Formula; Symmetry; Case; Theory; Remark; Result
WC-type ZrS; P-6m2, No. 187; (10-10)-plane biaxial strain: -1%; DFT-LDA; without LO-TO splitting; highest phonon wavenumber at q = 0 (without LO–TO splitting) 350 cm^-1
Pd2In3; P-3m1; +1.2% uniaxial strain along [0001]; HSE06 hybrid DFT; -; cell volume per atom 20.1 A^3/atom
orthorhombic Zn3Si; Pmmm, No. 47; -; HSE06 hybrid DFT; -; "N(E) within ~0.2 eV of EF 0.277 states/eV per atom; Fermi-surface average of vF 12.17 10⁵ m/s"
monoclinic TlNbO4; P2/c, No. 13; -; HSE06 hybrid DFT; -; formation energy from the elements -1.87 eV per atom
cubic KBaAs; F-43m, No. 216; -; DFT (PBEsol); doubtful; static dielectric constant κ 10.5
LaRhGa6; P4/mmm; -; r2SCAN+SOC; -; cell volume per atom 18.7 A^3/atom
hexagonal Hf2ScN; P63/mmc, No. 194; +2.4% axial strain in the [11-20] direction; PET-OMAD-S (machine-learned potential); -; min. optical phonon freq. at Γ (imag. as negative) 35.55 cm^-1
Sc2HfAlC; P4/mmm; -; HISS+SOC; -; cell volume per atom 17.7 A^3/atom
monoclinic SrW2O6; C2/m, No. 12; -1.5% biaxial strain parallel to (001), zero out-of-plane strain; HSE06 hybrid DFT; -; calculated band-gap energy 2.53 eV
Ca6SnO8; Fm-3m; at 3 GPa; r2SCAN meta-GGA; -; "min. optical phonon freq. at Γ (imag. as negative) 135.1 cm^-1; average κL at 300 K 11.51 W m-1 K-1; average lattice thermal conductivity of the isotopically pure crystal at 300 K 11.71 W m-1 K-1"
tetragonal PbHg4Se2Te3; I-4m2, No. 119; -; HISS; -; cell volume per atom 34.4 A^3/atom
MnPd2In; Fm-3m; -; rVV10; -; formation energy from the elements -0.32 eV per atom
trigonal Mg2CdZn3Te6; P3m1, No. 156; +2.4% biaxial strain parallel to (0001), zero out-of-plane strain; r2SCAN meta-GGA; -; "min. optical phonon freq. at Γ (imag. as negative) 22.89 cm^-1; average electronic part of the relative permittivity 6.786; n_avg (long-wavelength limit, mean over directions) 2.605"
tetragonal AlPS4; I-4, No. 82; -; WC; -; CBM effective mass 0.91 m_0
orthorhombic Ca2Co2BSi; Immm, No. 71; (100)-plane biaxial strain: -3%; HSE06 hybrid DFT; doubtful; E(ε) − E(0) 17.64 meV per atom
rhombohedral Al5P3AsSb; R3m, No. 160; -; HSE06 hybrid DFT; -; calculated band-gap energy 0.72 eV
orthorhombic Sn7C; Pmm2, No. 25; -; HSE06 hybrid DFT; -; cell volume per atom 29.3 A^3/atom
orthorhombic Zr2CoIr3In2; C222, No. 21; (010)-plane biaxial strain: +1%; r2SCAN meta-GGA; -; "N(E) within ~0.2 eV of EF 0.313 states/eV per atom; E(ε) − E(0) 2.681 meV per atom; mean biaxial stress (tension positive) 2.358 GPa"
rhombohedral CaZn2Al; R-3m, No. 166; -; DFT-LDA; -; "N(E) within ~0.2 eV of EF 0.449 states/eV per atom; Fermi-surface average of vF 6.965 10⁵ m/s"
hexagonal CsLaO2; P63/mmc, No. 194; -; DFT (PBEsol); -; "min. optical phonon freq. at Γ (imag. as negative) 32.95 cm^-1; average electronic part of the relative permittivity 4.237; n_avg (long-wavelength limit, mean over directions) 2.058; birefringence n∥ − n⊥ relative to the optic axis -0.080"
trigonal BaMnWO6; P312, No. 149; -1% axial strain in the [11-20] direction; r2SCAN meta-GGA; -; cell volume per atom 14.4 A^3/atom
tetragonal CaPdIn5; P4/mmm, No. 123; -; DFT (PBEsol); -; K0 59 GPa
LaY2O4I; P4/mmm; -; HSE06 hybrid DFT; -; cell volume per atom 19.2 A^3/atom
orthorhombic LiFeBr4; Cmmm, No. 65; -; PBE0; -; calculated band-gap energy 2.88 eV
Sr4SnGeO8; C2/m; -; DFT (PBEsol); -; cell volume per atom 13.7 A^3/atom
tetragonal AgCuMgSnTe4; I-4, No. 82; +1% axial strain in the [001] direction; r2SCAN meta-GGA; -; ⟨ε⊥⟩ -0.383 %
In2Bi2S5; P-3m1; -; SCAN+rVV10; -; formation energy from the elements -0.44 eV per atom
tetragonal NiCu2Zn; P4/mmm, No. 123; -; HISS; -; calculated band-gap energy 0.00 eV
rhombohedral BaBi2S4; R-3m, No. 166; -; r2SCAN+rVV10+SOC; -; cell volume per atom 27.7 A^3/atom
cubic Ag3VTe4; P-43m, No. 215; -; DFT (PBEsol); without LO-TO splitting; highest phonon wavenumber at q = 0 (without LO–TO splitting) 256 cm^-1
RbSbTe2; R-3m; -; DFT (PBEsol); doubtful; directional harmonic mean hole mass ⟨1/mh*⟩⁻¹ 0.849 m_0
tetragonal MgHgSn2As4; I-4, No. 82; -; PET-OMat-S (machine-learned potential); -; formation energy from the elements -0.15 eV per atom